When an I atom (in H2ISi; bonded to Si) of the adsorbed product of the step N-H* + SiH2I2 → N-SiH2I* + HI on β-Si3N4(0001) (6.0 NH2/nm², 6.0 NH/nm²) (coverage 0.67 × 10¹⁴ cm⁻²) is calculated with r2SCAN ΔSCF on r2SCAN+rVV10 geometries (remark: not checked against measurements; the product may have lower forms), the I 3d5/2 core-electron binding energy shift (ΔCEBE) relative to I bound to Si in an isolated SiH2I2 molecule is -2.15 eV, the initial-state contribution to the I 3d5/2 core-level shift relative to I bonded to Si in gas-phase SiH2I2 is -1.20 eV and the I 3d5/2 BE shift due to final-state effects, referenced to I bound to Si in SiH2I2 vapor is -0.95 eV.
We ran r2SCAN-D4//ωB97X-D3(BJ) on the gas-phase dissociative ionization e⁻ + Mo(C2H4)(CO)3 → Mo(C2H4)(CO)2⁺ + CO + 2 e⁻ (remark: not checked against measurements; a ground state's spin is unsure) and found that its thermodynamic energy threshold E_thr at 0 K is 9.45 eV.
When the Ta–Bi pair (neutral atoms, isolated) (collision: head-on, energy: CM frame, electronic state: lowest found) is calculated with scalar-relativistic CCSD(T) (remark: not checked against measurements), the classical turning point at 300 eV is 1.037 Å.
We ran DFT (r2SCAN) on interstitial hydrogen in low-density amorphous InGaZnO4 (4.75 g/cm³) (charge: +1, species: hydroxyl, metal neighbors of O: Ga 1.97 Å, In 2.14 Å, Zn 2.47 Å, H to next O: 2.16 Å) (remark: a learned potential made the glass; this method's wavenumbers just missed their lab check) and found that its O-H stretching mode frequency (harmonic) is 3452 1/cm, its O–H distance is 0.981 Å and its q_Bader(H) is 0.62 e.
We ran r2SCAN+rVV10 on [AlMe2(OiPr)]2 adsorbed on hydroxylated α-Al2O3(0001), with 15.3 bridging OH per nm² (adsorbed as the whole molecule, 0.73 per square nanometre) and found that its sum of the net atomic Bader charges over the adsorbate is 0.01 e and its ΔE_vac on adsorption is 0.20 eV.
When interstitial Ir in monoclinic HfO2 (P21/c) (net spin 0 μB at charge +3 and 1 μB at charge +2) is calculated with HISS (remark: a lower electronic state was found; an unsure charge correction; from an extrapolated curve; such barriers missed their lab check, and real ones can be far lower), the Eb,n (classical, CC diagram, q = +3 before capture) is 0.26 eV.
When a t-ZrO2 (101) slab in vacuum (P42/nmc, 8 cation layers) (each surface loses 4 O per 45 Å² cell and gains 2 F per O lost, hkl referred to a 3.6 × 3.6 × 5.2 Å cell) is calculated with r2SCAN on r2SCAN+rVV10 geometries (remark: not checked against measurements; it may have no barrier to the lower form; only metastable), the specific surface energy (mean of both faces, relative to the crystal and free HF and H2O at 0 K) is -1.11 J/m², the excess energy over the bulk monoclinic (P21/c) polymorph and free HF and H2O molecules at 0 K is -117.7 meV per cation, the E_sub per substitution of 2 F for one O on the pristine slab, using HF and producing H2O (negative when energetically favoured) is -1.669 eV and the absolute value of the vacuum-level discontinuity across the film is 0.03 eV.
We ran PBEsol on HSE06 geometries on manganese on a lattice site (MnSi) in Si-I (charge 0, spin 3/2, about C3v symmetry, nucleus: Si with 4 Si at 2.33 to 2.36 Å, 3.85 Å from the atom with the most spin, mean of 3 alike) (remark: may be spin-contaminated) and found that its net unpaired spin inside the atomic Voronoi polyhedron is 0.007 electrons.
When near-interfacial V_O defect with one F atom added, a-Al2O3 on a-In3GaZn2O8 (0.6 angstroms inside the In3GaZn2O8 (amorphous) from interface 2) is calculated with hybrid DFT (HSE06) (remark: one site in one model; not checked against measurements), the E_bind of F (isolated-atom reference, positive = stable against loss of the atom), same charge +1 with and without the atom is 6.61 eV.
We ran hybrid DFT (HSE06) on La2InGe2 (P4/mbm) (r2SCAN structure) and found that its specific Sharvin conductance, (001) plane is 0.411 ×10¹⁵ S/m², its specific Sharvin conductance, (100) plane is 0.261 ×10¹⁵ S/m², its specific Sharvin conductance, (110) plane is 0.252 ×10¹⁵ S/m², its specific Sharvin conductance, (101) plane is 0.391 ×10¹⁵ S/m² and its specific Sharvin conductance, (111) plane is 0.371 ×10¹⁵ S/m².
We ran PBEsol on r2SCAN geometries on the antiphase boundary on (110) in GaAs (F-43m) (after sliding sideways from the ideal structure, under 2% compressive biaxial strain in the plane) (remark: not checked against measurements) and found that its planar fault energy is 447 mJ/m².
When a nitrogen-on-oxygen substitution (NO) in bixbyite In2O3 (No. 206) (charge +3, spin 1, about C1 symmetry, nucleus: In with 5 O at 2.09 to 2.19 Å, 2.62 Å from the atom with the most spin) is calculated with hybrid DFT (HSE06) (remark: the isotropic part lacks core polarization), the isotropic hyperfine coupling constant a_iso for ¹¹⁵In is -37.8 MHz and the axial component of the ¹¹⁵In hyperfine tensor, (A∥ − a_iso)/2 is 4.12 MHz.